{"formula": "BaZnGaSn2", "sg": "I-4m2", "xc": "r2SCAN", "E_f [eV/atom]": -0.43}
{"formula": "Hf8AlPb3", "sg": "P422", "xc": "LDA", "remark": "doubtful: it includes the strain energy of another functional's geometry", "E_f [eV/atom]": -0.05}
{"formula": "Au2Al3", "sg": "P-3m1", "xc": "r2SCAN", "E_f [eV/atom]": -0.37}
{"formula": "ScPdCoIn", "sg": "F-43m", "xc": "rSCAN", "remark": "doubtful: it includes the strain energy of another functional's geometry", "E_f [eV/atom]": -0.57}
{"formula": "La2Ag2ZnHgGa4", "sg": "C222", "xc": "r2SCAN+SOC", "E_f [eV/atom]": -0.53}
{"formula": "Zn2Y2Cu2As3P", "sg": "Cm", "xc": "PBEsol", "E_f [eV/atom]": -0.71}
{"formula": "TaBTe", "sg": "R-3m", "xc": "HSE06+D3(BJ)", "E_f [eV/atom]": -0.66}
{"formula": "Ti5W", "sg": "Cmmm", "xc": "PET-OMat-S (machine-learned potential)", "E_f [eV/atom]": 0.04}
{"formula": "HfCu2", "sg": "I4/mmm", "xc": "PBEsol", "E_f [eV/atom]": -0.13}
{"formula": "Sc5AgSe8", "sg": "F-43m", "xc": "HSE06", "E_f [eV/atom]": -1.73}
{"formula": "LiTaIrIn", "sg": "F-43m", "xc": "RPA@r2SCAN", "E_f [eV/atom]": -0.47}
{"formula": "LuIn3O4F4", "sg": "P1", "xc": "WC", "remark": "doubtful: it includes the strain energy of another functional's geometry", "E_f [eV/atom]": -2.51}